First-principles data

C bound to the Ti vacancy in RuTi (No. 221) (carbon with 4 Ru and 1 Ti in its coordination shell) was studied in r²SCAN+rVV10 on rescaled r²SCAN geometries (remark: not checked against measurements), where its vacancy trapping energy of interstitial carbon neglecting zero-point energy (positive when trapping is favorable) equals 0.53 eV and its C–vacancy binding energy (relative to interstitial C, positive for attraction, with r2SCAN ZPE correction) equals 0.57 eV.